{"compound": "diffusion of the Ru self-interstitial along the Σ7 (321)[-111] symmetric tilt grain boundary in CsCl-type RuAl", "method": "DFT (r2SCAN)", "remark": "not checked against measurements", "segregation energy from the same defect in bulk RuAl (negative if bound) [eV]": -3.26}